Calculated properties

Task: estimate the vdW-DF-C09 result for the (100) Pd₄AuIn surface (C2/m, no. 12) (8.4 Å thin film).
Answer: mean density of states in a window of roughly ±0.2 eV centred on E_F 0.658 states/eV per atom